Simulation summary

[r2SCAN] Bi2SnO6 [P-31c]: net magnetization = 0.00 Bohr magnetons per atom
[r2SCAN] ScCu3O3 [No. 193]: atomic volume = 11.7 A^3/atom
[r2SCAN+DMFT at 600 K, paramagnetic] Cr5ZnN4 [No. 63], double counting: following, bands: r2scan, kelvin: 600: paramagnetic DMFT band gap = 0.0 eV, long-time local moment from DMFT = 2.69 Bohr magnetons, instantaneous local moment (DFT+DMFT) = 2.93 Bohr magnetons
[r2SCAN] Ta5Ge [P2/m]: net magnetization = 0.00 Bohr magnetons per atom